reaction Ru(dmbd)(CO)3* → Ru(CH3C(CH2)C(CH2)CH2)(CO)3* + H* on Ru(10-15) precovered with 1.2 dmbd per nm², 1.69 nm² cell, dmbd: 2,3-dimethylbutadiene; RPBE//rev-vdW-DF2; transition-state level on the energy profile, with the gas-phase reactant as zero: 0.24 eV
hydroxylated (0001) surface of α-Al₂O₃ with a bridging OH density of 15.3 nm⁻², reaction O-H* + (O)2TiCl2* → (O)3TiCl* + HCl (later ligand exchange; following O-H* + TiCl4 → O-TiCl3* + HCl and then O-H* + O-TiCl3* → (O)2TiCl2* + HCl; the grafted Ti is bonded to two O and one OH of the surface), 1.37 nm² cell; RPBE//r²SCAN+rVV10 (remark: r2SCAN+rVV10 missed its lab check on barriers; a higher saddle may lie on the way; a lower path may exist; the products lie above the transition state; the saddle covers only part of the step); E_a: 0.39 eV; overall energy barrier including desorption (largest rise from any state to a later one): 0.46 eV
amorphous In-Ga-Zn oxide (In:Ga:Zn = 1:2:1), O atom (neighbours Ga at 1.83 Å (which has 4 O), Ga at 1.86 Å (4 O), In at 2.14 Å (6 O)), defect-free, quenched sample 6, 1 eV broadening, energy scale calibrated to ZnO's measured peak; LAK with a full core hole on r²SCAN geometries (remark: not checked against measurements; a learned potential made the glass); oxygen K-edge photoabsorption cross section at peak 1 of 2: 0.96 Mb; O K-edge XAS peak cross-section (peak 2 of 2): 0.84 Mb
amorphous indium gallium zinc oxide with an atomic ratio of In:Ga:Zn = 1:4:1, O atom (bonded to 1 In and 3 Ga at 1.85 to 2.24 Å), defect-free, quenched sample 8; r²SCAN with semicore states (remark: such values missed their lab check; a learned potential made the glass); C_Q(¹⁷O): 1.82 MHz
gas-phase ligand-exchange intermediate (reactants ZrF₄ + SiH₂Cl₂, products ZrHF₃ + SiHCl₂F), singlet, with both the old and the new bonds; ωB97X-D3(BJ); Zr-F bond length (bond that breaks during the reaction): 2.35 Å; Mayer bond order of the reaction's scissile Zr–F bond: 0.21; Si-H bond length (bond that breaks during the reaction): 1.69 Å; Mayer bond order of the reaction's scissile Si–H bond: 0.51; Zr-H internuclear distance for the bond formed in going from reactants to products: 1.98 Å; Mayer bond order of the new Zr–H bond made by the reaction: 0.42
amorphous In-Zn oxide (In:Zn = 1:3), O atom (bonded to 2 In and 2 Zn; 3.17 Å from the defect) at an O vacancy holding one H (charge +1; as H on metal; the missing O was bonded to 1 In and 3 Zn; nearest metals Zn at 1.8 Å, Zn at 2.0 Å, In at 2.4 Å, Zn at 2.5 Å and Zn at 3.0 Å); HSE06 on r²SCAN geometries (remark: such values missed their lab check; a learned potential made the glass); C_Q(¹⁷O): -3.29 MHz
ferroelectric orthorhombic hafnium dioxide, Ti–H complex (Ti_Hf–Hᵢ), charge 0, spin 1/2, about C1 symmetry, nucleus: Hf with 7 O at 2.05 to 2.30 Å, 3.37 Å from the atom with the most spin; PBEsol on HSE06 geometries (remark: the electron may be partly the host's own); N↑ − N↓ in the atom's Voronoi cell: 0.004 electrons
amorphous In-Ga oxide (In:Ga = 3:1), O atom (bonded to 3 In and 1 Ga; 2.55 Å from the defect) at interstitial H (charge -1; as H on metal; nearest metals In at 1.8 Å, In at 2.1 Å, In at 2.3 Å, In at 2.8 Å and In at 3.5 Å); r2SCAN (remark: such values missed their lab check; a learned potential made the glass; usually not the lowest form at this charge); C_Q(¹⁷O): 2.48 MHz; asymmetry η_Q of the quadrupole coupling tensor: 0.37
non-crystalline Na₂Si₂O₅, one He atom; r²SCAN on r²SCAN+rVV10 geometries (remark: not checked against measurements; a learned potential made the glass); solution energy at the most stable site (relative to the free gas, negative if bound, median of 5 cells): 0.02 eV
Te-doped AlAs (F-43m, 6.8×10²⁰ cm⁻³, 3.12% of As sites substituted), periodic array of neutral dopants, at the undoped r2SCAN lattice, no spin-orbit coupling; TASK on r²SCAN geometries (remark: not checked against measurements); doping-induced shift of the lowest level of the split conduction band edge: -0.225 eV; spectral weight of the lowest level of the split conduction band edge: 33 %; ΔE of the second-lowest split CBM level (doped minus undoped): -0.027 eV; Bloch spectral weight of the next-to-lowest level of the split CB edge: 67 %
Si–Br bond-breaking reaction of Si(SiH₃)₃–Br, a cluster model for Si following halogen-based etching, with HF₂⁻(aq), 4 further explicit waters, etchant at 1 mol/L, associative path; ωB97M-V/C-PCM//B3LYP-D4 (remark: this method missed its lab check); reactant-complex free energy at 25 °C, referenced to the free reactants: 20.7 kJ mol⁻¹; free energy of the adduct intermediate relative to the isolated reactants at 25 °C: -16.1 kJ mol⁻¹; product-complex free energy at 25 °C, referenced to the free reactants: -41.7 kJ mol⁻¹
the reaction H2O* → OH* + H* on Mo(110) precovered with 1.8 CH2CHCHCH2 per nm², 1.12 nm² cell; rev-vdW-DF2 (remark: the layer has a lower arrangement that the search missed); oxygen-hydrogen distance in the activated complex (bond being broken): 1.19 Å; imaginary frequency of the transition state (magnitude, rigid slab): 1088 1/cm; Bader charge on the adsorbate in the transition state (net): -0.37 e; zero-point energy contribution to the forward activation barrier: -0.16 eV
low quartz (silicon dioxide), Mg–Li complex (Mg_Si–Liᵢ), charge 0, spin 1/2, about C1 symmetry, nucleus: Mg with 4 O at 1.83 to 1.99 Å and 1 Li at 2.60 Å, part of the defect, 1.99 Å from the atom with the most spin; PBEsol on HSE06 geometries; e²qQ/h for ²⁵Mg: -13.6 MHz; N↑ − N↓ in the atom's Voronoi cell: -0.003 electrons
ditantalum nitride [P-31m, No. 162], migration of the B interstitial, at rest B takes a site of N and pushes that atom out; r²SCAN+rVV10 on rescaled r²SCAN geometries (remark: not checked against measurements; the lowest interstitial has a host atom off its site, which may take a high barrier to reach; in the undisturbed crystal it would dissolve less, bind to vacancies more strongly and perhaps move faster; reaching this path from the most stable site may cost more); migration energy for three-dimensional diffusion excluding zero-point energy: 3.61 eV; ZPE-corrected 3D migration barrier (ZPE from r2SCAN): 3.55 eV
zircon-type hafnium orthosilicate, interstitial Ag atom; DD-RSH-CAM; nearest-neighbor Ag-O distance (charge state +3): 1.89 Å; nearest-neighbor Ag-O distance (charge state +2): 2.00 Å; nearest-neighbor Ag-O distance (charge state +1): 2.11 Å; nearest-neighbor Ag-O distance (charge state -1): 2.24 Å
reaction Rh(C2H4)2(Cp)* → Rh(C2H4)2* + (Cp)* on Rh(211) precovered with 11.2 H per nm², 1.78 nm² cell; harmonic transition-state theory on r²SCAN+rVV10//rev-vdW-DF2 (remark: the same calculation in rev-vdW-DF2 missed its lab check on clean surfaces' barriers; no saddle, as the path falls straight to the products; the slab's lower magnetic state isn't used; may be too fast, as any rise to the separated fragments isn't counted); decadic logarithm of the reactive sticking coefficient at 300 °C in the absence of blocking by the layer: 0.0